First-principles data

formula	system	theory	remark	result
gaseous W(CO)5(CNMe)	name: pentacarbonyl(methyl isocyanide)tungsten	r²SCAN-D4//ωB97X-D3(BJ)	not checked against measurements	adiabatic electron affinity (AEA) with the anion as a loose complex of fragments 0.49 eV; vertical detachment energy of the anion (weakly bound fragments) 2.85 eV
gaseous OsBr2	name: osmium dibromide	r²SCAN-D4//ωB97X-D3(BJ)	not checked against measurements; this method's vertical and adiabatic electronic energies are in an impossible order, so at least one is poor	EA (adiabatic) 2.98 eV; negative-ion vertical detachment energy 2.84 eV